Compound  System  Method  Remark  Result
amorphous InGaZnO4  O atom (bonded to 2 In and 2 Ga; 2.35 Å from the defect) at interstitial H (charge +1; as a hydroxyl; nearest metals Ga at 2.4 Å, Zn at 2.4 Å, Zn at 2.5 Å, Zn at 2.8 Å and Ga at 2.9 Å)  DFT-r2SCAN  not checked against measurements; a learned potential made the glass; without the cell's charged background, about 0.2 eV higher per unit of positive charge; with the core hole its sign may differ  initial-state O 1s core-level shift (CLS) from the mean O binding energy in the defect-free film -0.20 eV; initial-state chemical shift of the O 1s XPS binding energy from the same atom's defect-free value -0.03 eV
a-SiO$_2$ terminated by OH at an areal density of 4.1 nm⁻²  band of the bend of OH bonded to Si (the highest in wavenumber of 3 such; one mode per cell) at the reacting site after the step O-H* + Hf(NEtMe)4 → O-Hf(NEtMe)3* + HNEtMe, 1.5 nm² cell  rev-vdW-DF2  such values missed their lab check in r2SCAN+rVV10; one small patch, and a learned potential made the glass; the product may have lower forms  vibrational frequency in the harmonic approximation 1255 1/cm